Within transition-state theory on ωB97M-V//PBE0-D3(BJ), the gas-phase reaction SnH3(NCO) → SnH2 + HNCO (remark: not checked against measurements) is found to have a log10 k$_{uni}$ (s⁻¹) in the high-pressure limit at 200 °C of -11.4, a log10 k$_{uni}$ (s⁻¹) in the high-pressure limit at 300 °C of -7.0 and a log10 k$_{uni}$ (s⁻¹) in the high-pressure limit at 400 °C of -3.9.
Within RPBE//rev-vdW-DF2, atomic F adsorbed on Si/Ti-terminated C54-TiSi2(131) (axes a < b < c) (remark: the same calculation in rev-vdW-DF2 missed its lab check on binding energies) is found to have an adsorption Gibbs free energy ΔG$_{ads}$(T, p) at T = 200 °C and p = 10 Pa, harmonic approximation of -4.46 eV, an adsorption Gibbs free energy ΔG$_{ads}$(T, p) at T = 300 °C and p = 10 Pa, harmonic approximation of -4.26 eV and an adsorption Gibbs free energy ΔG$_{ads}$(T, p) at T = 400 °C and p = 10 Pa, harmonic approximation of -4.05 eV.
Within ωB97M-V/SMD//B3LYP-D4 with no outer waters, aqueous [Fe(NH2OH)3(H2O)3]³⁺ (octahedral, sextet, ligand bound by 3 O on N, protonated at amine N ×3; ligand, in any protonation state: hydroxylamine) is found to have an IAO partial charge of Fe of 1.90 e, a mean IAO partial charge per coordinated NH$_{2}$OH of 0.25 e, a mean net charge per inner-sphere water molecule in the intrinsic atomic orbital basis of 0.12 e, a highest IAO charge on any H atom of 0.447 e and a Fe atomic spin density of 4.30.
Within r2SCAN, oxygen vacancy near the a-SiO$_{2}$/a-InGaZnO$_{4}$ interface (model 2) (5.4 Å into the amorphous SiO2 from interface 1, total charge +1, reaction: Si-H-Si → Si-Si + H on a nearby anion) (remark: one path at one site in one model; not checked against measurements) is found to have an activation energy of the forward reaction of 2.18 eV.
interstitial H at the metastable form of the coincidence interface of NiAl(110) with N-terminated wurtzite AlN(000-1) (area per solute 0.93 nm², supercell with 8:11 surface cells, rotation angle 12.4°, in-plane strains in AlN of 3.7% and -2.7%) was studied in RPBE (remark: the same calculation in r2SCAN missed its lab check; an idealized interface, with no sites tried inside the AlN; the clean interface may be only metastable; the conductor would break within itself first; the fracture surfaces are metastable), where its solute-induced change in the work of separation per solute atom in the Rice-Wang model, solute on the NiAl side after fracture (negative = embrittling) equals -0.64 eV.
HfO$_{2}$:Gd,Ti (P21/c monoclinic), Gd on 6.25% and Ti on 3.12% of cation sites, compensating vacancies on 1.56% of O sites (0 GPa, Hf$_{29}$Gd$_{2}$TiO$_{63}$ quasirandom supercell, single configuration) was studied in r²SCAN+rVV10, where its ⟨Z*⟩ of Gd equals 3.99 e, its ⟨Z*⟩ of Hf equals 5.12 e, its ⟨Z*⟩ of Ti equals 4.63 e and its ⟨Z*⟩ of O equals -2.56 e.
Within ωB97M-V without VV10//ωB97X-D3(BJ), gaseous MoCl3(NH2) (name: amidotrichloromolybdenum) (remark: not checked against measurements) is found to have a mean static electronic polarizability ⟨α⟩ of 14.3 Å3.
Within r2SCAN, the N-for-O substitution in amorphous In-Ga oxide with 2 In to every 1 Ga (O site, original bond lengths 1.85 Å (Ga), 2.07 Å (In), 2.11 Å (In)) (remark: a learned potential made the glass; not checked against measurements, and a related check on crystals missed; the RPA puts such levels lower in energy; one site in one model; may include the glass's own relaxation) is found to have a (+/-) defect level below the bottom of the conduction band of 0.66 eV.
Within HSE06, Cl on O's site in amorphous In2O3 (at an O site originally bonded to In at 2.05 Å, In at 2.11 Å, In at 2.20 Å, In at 2.23 Å, Fermi level at the conduction band minimum, against ½Cl2 and ½O2) (remark: a learned potential made the glass; not checked against measurements; one site in one model) is found to have an E$_{form}$, charge state +1 of 2.02 eV.
wurtzite AlN with Zn on 8.33% of the cation sites and Si on 8.33% of the cation sites ((0001) film at -3% biaxial strain, one quasi-random Al40Zn4Si4N48 cell) was studied in PBEsol (remark: not checked against measurements), where its low-frequency dielectric constant for E ⊥ c, clamped cell equals 8.24 and its clamped static relative permittivity along the c axis equals 9.67.
Within a collision-limit estimate on PBE0-D3(BJ), the gas-phase reaction In(acac)3 → In(acac)2 + acac (acac: acetylacetonato) (remark: not checked against measurements) is found to have a log10(k∞,max/s⁻¹) at 200 °C of -17.7, a log10(k∞,max/s⁻¹) at 300 °C of -10.8 and a log10(k∞,max/s⁻¹) at 400 °C of -5.9.
Within PBEsol + Boltzmann transport, fcc Rh(111) with a single Ru adatom per supercell (surface cell area 100 Å²) (remark: the same calculation in r2SCAN missed its lab check) is found to have a diffusivity of surface scattering, 1 - p (0 if perfectly specular) of 0.832, a surface-scattering contribution to the resistivity–thickness product per surface, thick-film limit of 4.34 μΩ cm nm, a defect cross-section for diffuse scattering of 20.9 Å² and a surface-defect resistivity increase times thickness, referred to the clean surface, per 1 nm⁻² of defects of 1.09 μΩ cm nm.
an isolated pair of neutral K and Ba atoms (lowest electronic state found, spin-unrestricted) was studied in scalar-relativistic r²SCAN, where its net number of unpaired electrons at 1.4 Å equals 3, its net number of unpaired electrons at 1.5 Å equals 1, its net number of unpaired electrons at 1.6 Å equals 1, its net number of unpaired electrons at 1.8 Å equals 1, its net number of unpaired electrons at 2 Å equals 1 and its net number of unpaired electrons at 3.75 Å equals 1.
Within PBEsol, hcp zinc [P6$_{3}$/mmc, #194] is found to have a lattice parameter a of 2.6103 Å and a c-axis length of 4.7972 Å. In the lab, it shows a = 2.65, c = 4.93 Å (hcp).
LiHg3 [P63/mmc] (r2SCAN structure) was studied in LAK, where its ρ₀λ product along a (constant mean free path approximation) equals 15.9 ×10⁻¹⁶ Ω m², its ρ₀λ product along c (constant mean free path approximation) equals 11.1 ×10⁻¹⁶ Ω m² and its ρ$_{0λ}$ from the directionally averaged conductivity in the constant-mean-free-path approximation equals 13.9 ×10⁻¹⁶ Ω m².
O-deficient, Gd-doped monoclinic ZrO$_{2}$ (P21/c), 6.25% of cation sites holding Gd and 1.56% of O sites empty for charge neutrality (Zr$_{30}$Gd$_{2}$O$_{63}$ SQS supercell, one configuration, matched to the polar phase's (001) plane at +1% biaxial strain, own lowest-energy orientation) was studied in r²SCAN+rVV10 (remark: not checked against measurements), where its minimum pseudocubic lattice parameter equals 5.139 Å, its intermediate edge length of the pseudocubic cell equals 5.279 Å and its long-axis lattice parameter of the pseudocubic cell equals 5.330 Å.